1. (110)-oriented antiperovskite La3AlN surface [Pm-3m]: DFT-r2SCAN workfunction 2.1 eV
2. Heusler Co2FeSn [Fm-3m], (331) surface: DFT-r2SCAN workfunction 4.3 eV
3. (021)-oriented orthorhombic perovskite CaVO3 surface: DFT-PBEsol workfunction 4.4 eV
4. (31-1)-oriented PaFeAl surface [C2/m], treated as non-magnetic: DFT-r2SCAN workfunction 3.6 eV